| crystal | space group | case | method | result | expt. |
|---|---|---|---|---|---|
| SrRh2SiGe | Cm, no. 8 | - | DFT-PBEsol | density of states within about 0.4 eV of the Fermi level 0.351 states/eV per atom; energy relative to the I4mm order 3.597 meV/atom | - |
| MoAgCl6 | R-3, no. 148 | - | BEEF-vdW | density of states within about 0.2 eV of the Fermi level 0.620 states/eV per atom; spin polarisation near the Fermi level 99.97 %; largest spin moment on one atom 0.930 μB | - |
| iron disilicide (FeSi2) | P6/mmm, no. 191 | - | PBEsol+DMFT | computed band gap 0.00 eV | FeSi2 (β, orthorhombic, Cmce): band gap 0.87 eV (298 K, direct) |
| Ni6CuAgGa4 | I4/mmm, no. 139 | (100) plane strained biaxially by +2% | DFT-HSE06 | density of states within about 0.4 eV of the Fermi level 0.331 states/eV per atom; energy relative to the unstrained cell 7.460 meV/atom; mean in-plane stress, positive in tension 4.528 GPa | - |